Calculated properties

K3NaO2 in P-3m1 by SevenNet-0+D3(BJ) (machine-learned potential) (remark: doubtful: it relaxed to a cell whose proportions differ from the given one's by over 8%) => elastic stiffness c44 2.88 GPa, highest Γ-point phonon frequency of the simulation cell 336.3 cm-1, Poisson's ratio νH in the Hill approximation 0.296, aggregate compressional wave velocity VP 3.729 km s⁻¹, isotropic aggregate VS 2.007 km s⁻¹, Debye temperature from elastic constants 220.9 K
trigonal Cl6 Cs1 Mg1 Tl1 in P312 by PET-MAD-S 1.6+D3(BJ) (machine-learned potential) => elastic stiffness c44 8.93 GPa, Poisson's ratio νH in the Hill approximation 0.311, aggregate compressional wave velocity VP 3.047 km s⁻¹, isotropic aggregate VS 1.597 km s⁻¹, Debye temperature from elastic constants 166.6 K
tetragonal Ag4 Co1 Sc5 in P4/mmm by MACE-MPA-0 (machine-learned potential) => elastic stiffness c44 41.97 GPa, Poisson's ratio νH in the Hill approximation 0.305, aggregate compressional wave velocity VP 4.415 km s⁻¹, isotropic aggregate VS 2.339 km s⁻¹, Debye temperature from elastic constants 290.2 K
tetragonal Cd1 Na2 Se4 Si1 in I-4 by PET-MAD-S 1.6 (machine-learned potential) => elastic stiffness c44 13.76 GPa, Poisson's ratio νH in the Hill approximation 0.372, aggregate compressional wave velocity VP 3.127 km s⁻¹, isotropic aggregate VS 1.410 km s⁻¹, Debye temperature from elastic constants 156.3 K
tetragonal Al1 Ni1 Ti2 in I4/mmm by PET-OMat-S (machine-learned potential) => elastic stiffness c44 90.04 GPa, Poisson's ratio νH in the Hill approximation 0.313, aggregate compressional wave velocity VP 6.245 km s⁻¹, isotropic aggregate VS 3.255 km s⁻¹, Debye temperature from elastic constants 442.6 K
FePt4 in I4/m by MEAM (force field) => elastic stiffness c44 93.75 GPa, Poisson's ratio νH in the Hill approximation 0.379, aggregate compressional wave velocity VP 4.343 km s⁻¹, isotropic aggregate VS 1.917 km s⁻¹, Debye temperature from elastic constants 264.7 K
tetragonal Fe2 Mn1 N1 Sn1 in P4/mmm by GGA-PBEsol (remark: doubtful) => elastic stiffness c44 47.37 GPa, Poisson's ratio νH in the Hill approximation 0.328
tetragonal Ga2 La1 Pd1 Rh1 in P4/nmm by PET-OMat-S (machine-learned potential) => elastic stiffness c44 27.87 GPa, Poisson's ratio νH in the Hill approximation 0.378, aggregate compressional wave velocity VP 4.038 km s⁻¹, isotropic aggregate VS 1.786 km s⁻¹, Debye temperature from elastic constants 222.6 K
trigonal C8 Nb3 Si5 in P3m1 by PET-MAD-S 1.6 (machine-learned potential) => elastic stiffness c44 68.53 GPa, Poisson's ratio νH in the Hill approximation 0.285
rhombohedral Ni4 Sc3 Y1 in R-3m by PET-OMat-S (machine-learned potential) => elastic stiffness c44 40.27 GPa, Poisson's ratio νH in the Hill approximation 0.339, aggregate compressional wave velocity VP 4.849 km s⁻¹, isotropic aggregate VS 2.394 km s⁻¹, Debye temperature from elastic constants 312.4 K
tetragonal Al3 Co1 Ru2 in I4/mmm by SevenNet-0 (machine-learned potential) => elastic stiffness c44 69.01 GPa, Poisson's ratio νH in the Hill approximation 0.356
MgPt2Ni in I4/mmm by SevenNet-l3i5 (machine-learned potential) => elastic stiffness c44 81.94 GPa, Poisson's ratio νH in the Hill approximation 0.351, aggregate compressional wave velocity VP 4.307 km s⁻¹, isotropic aggregate VS 2.061 km s⁻¹, Debye temperature from elastic constants 282.2 K
tetragonal Co8 Sn1 in I4/mmm by MACE-MPA-0 (machine-learned potential) => elastic stiffness c44 108.5 GPa, Poisson's ratio νH in the Hill approximation 0.286, aggregate compressional wave velocity VP 5.540 km s⁻¹, isotropic aggregate VS 3.035 km s⁻¹, Debye temperature from elastic constants 440.8 K
tetragonal Co1 Fe1 Rh2 in I-4m2 by MACE-MPA-0 (machine-learned potential) => elastic stiffness c44 129.4 GPa, Poisson's ratio νH in the Hill approximation 0.295, aggregate compressional wave velocity VP 5.805 km s⁻¹, isotropic aggregate VS 3.132 km s⁻¹, Debye temperature from elastic constants 441.6 K
rhombohedral Au3 Cu1 Sn3 in R-3 by PET-OMat-S (machine-learned potential) => elastic stiffness c44 10.64 GPa, highest Γ-point phonon frequency of the simulation cell 146.4 cm-1, Poisson's ratio νH in the Hill approximation 0.413, aggregate compressional wave velocity VP 2.439 km s⁻¹, isotropic aggregate VS 0.939 km s⁻¹, Debye temperature from elastic constants 111.5 K
tetragonal As4 Cd1 Ge2 Zn1 in I-4 by PET-MAD-S 1.6+D3(BJ) (machine-learned potential) => elastic stiffness c44 43.40 GPa, Poisson's ratio νH in the Hill approximation 0.287, aggregate compressional wave velocity VP 4.446 km s⁻¹, isotropic aggregate VS 2.431 km s⁻¹, Debye temperature from elastic constants 281.7 K
hexagonal Au1 C2 Na1 in P-6m2 by GGA-PBEsol => elastic stiffness c44 1.79 GPa, Poisson's ratio νH in the Hill approximation 0.305
rhombohedral Al3 In1 Sc8 Se4 in R-3m by SevenNet-l3i5 (machine-learned potential) => elastic stiffness c44 50.51 GPa, highest Γ-point phonon frequency of the simulation cell 285.4 cm-1, Poisson's ratio νH in the Hill approximation 0.322, aggregate compressional wave velocity VP 5.261 km s⁻¹, isotropic aggregate VS 2.694 km s⁻¹, Debye temperature from elastic constants 322.6 K
tetragonal Pd4 Si1 in P4/nbm by PET-OMAD-S (machine-learned potential) => elastic stiffness c44 33.09 GPa, Poisson's ratio νH in the Hill approximation 0.380, aggregate compressional wave velocity VP 4.885 km s⁻¹, isotropic aggregate VS 2.151 km s⁻¹, Debye temperature from elastic constants 295.3 K; vs expt.: Pd4 Si1 (amorphous): Poisson's ratio 0.416 (293 K)
hexagonal Al9 Ba1 Mn2 in P6/mmm by HSE (remark: doubtful) => elastic stiffness c44 59.43 GPa, Poisson's ratio νH in the Hill approximation 0.186
tetragonal Cs2 H4 Pd1 in P4_2/mnm by BLYP => elastic stiffness c44 3.24 GPa, Poisson's ratio νH in the Hill approximation 0.316, aggregate compressional wave velocity VP 2.220 km s⁻¹, isotropic aggregate VS 1.151 km s⁻¹, Debye temperature from elastic constants 127.9 K
tetragonal Cu2 V1 in I4/mmm by PET-OMat-S (machine-learned potential) => elastic stiffness c44 97.13 GPa, Poisson's ratio νH in the Hill approximation 0.360, aggregate compressional wave velocity VP 5.228 km s⁻¹, isotropic aggregate VS 2.447 km s⁻¹, Debye temperature from elastic constants 355.1 K
tetragonal Al5 Ni2 Rh1 Ru2 in P4mm by PET-OMat-S (machine-learned potential) => elastic stiffness c44 107.5 GPa, Poisson's ratio νH in the Hill approximation 0.273, aggregate compressional wave velocity VP 6.508 km s⁻¹, isotropic aggregate VS 3.634 km s⁻¹, Debye temperature from elastic constants 512.5 K
tetragonal Cr5 V4 in I4/mmm by PET-OMat-S (machine-learned potential) => elastic stiffness c44 35.55 GPa, Poisson's ratio νH in the Hill approximation 0.372, aggregate compressional wave velocity VP 6.401 km s⁻¹, isotropic aggregate VS 2.889 km s⁻¹, Debye temperature from elastic constants 420.3 K
hexagonal Ca1 Rh4 Sn2 Y1 in P-6m2 by PET-OMat-S (machine-learned potential) => elastic stiffness c44 32.61 GPa, Poisson's ratio νH in the Hill approximation 0.308, aggregate compressional wave velocity VP 4.051 km s⁻¹, isotropic aggregate VS 2.134 km s⁻¹, Debye temperature from elastic constants 260.9 K
tetragonal Hf1 Mg1 Sc2 in P4/mmm by SevenNet-0 (machine-learned potential) => elastic stiffness c44 15.38 GPa, Poisson's ratio νH in the Hill approximation 0.415, aggregate compressional wave velocity VP 3.762 km s⁻¹, isotropic aggregate VS 1.436 km s⁻¹, Debye temperature from elastic constants 169.4 K
hexagonal As1 Ni1 P1 Zr2 in P6_3/mmc by PET-OMat-S (machine-learned potential) => elastic stiffness c44 85.76 GPa, Poisson's ratio νH in the Hill approximation 0.283, aggregate compressional wave velocity VP 6.008 km s⁻¹, isotropic aggregate VS 3.303 km s⁻¹, Debye temperature from elastic constants 426.0 K
tetragonal As2 Ga1 In4 Sb3 in I-4m2 by GGA-PBEsol => elastic stiffness c44 29.15 GPa, Poisson's ratio νH in the Hill approximation 0.299, Vickers hardness HV from an empirical formula 3.392 GPa, aggregate compressional wave velocity VP 3.725 km s⁻¹, isotropic aggregate VS 1.995 km s⁻¹, Debye temperature from elastic constants 211.8 K
tetragonal Au3 Ga1 Mg4 in P4/mmm by PET-OMat-S (machine-learned potential) => elastic stiffness c44 44.64 GPa, Poisson's ratio νH in the Hill approximation 0.336, aggregate compressional wave velocity VP 3.484 km s⁻¹, isotropic aggregate VS 1.731 km s⁻¹, Debye temperature from elastic constants 219.9 K
trigonal Br6 Mg1 Rb1 Sb1 in P312 by PET-OMat-S (machine-learned potential) => elastic stiffness c44 4.39 GPa, Poisson's ratio νH in the Hill approximation 0.323, aggregate compressional wave velocity VP 2.300 km s⁻¹, isotropic aggregate VS 1.177 km s⁻¹, Debye temperature from elastic constants 116.1 K
tetragonal Mo1 Pd8 in I4/mmm by PET-OMAD-S (machine-learned potential) => elastic stiffness c44 95.79 GPa, Poisson's ratio νH in the Hill approximation 0.345, aggregate compressional wave velocity VP 5.015 km s⁻¹, isotropic aggregate VS 2.441 km s⁻¹, Debye temperature from elastic constants 334.7 K
hexagonal Al6 Cu3 Sr2 in P-62m by PET-MAD-S 1.6 (machine-learned potential) => elastic stiffness c44 42.48 GPa, Poisson's ratio νH in the Hill approximation 0.243, aggregate compressional wave velocity VP 5.262 km s⁻¹, isotropic aggregate VS 3.064 km s⁻¹, Debye temperature from elastic constants 373.3 K